Q: What does detailed balance with unit sticking on RPBE//rev-vdW-DF2 give for Al(EtCp) adsorbed on Al-terminated Ni2Al3(10-11) (remark: the same calculation in rev-vdW-DF2 missed its lab check on binding energies)?
A: The log10(k$_d$/s⁻¹) for desorption at 200 °C is 4.7, the log10(k$_d$/s⁻¹) for desorption at 300 °C is 6.9 and the log10(k$_d$/s⁻¹) for desorption at 400 °C is 8.3.